Calculations on rubidium vanadium iodide (RbVI3) [P63cm] with r²SCAN+U+rVV10 yield a nearest neighbours (V–I) of 2.85 Å and a nearest neighbours (Rb–I) of 3.68 Å.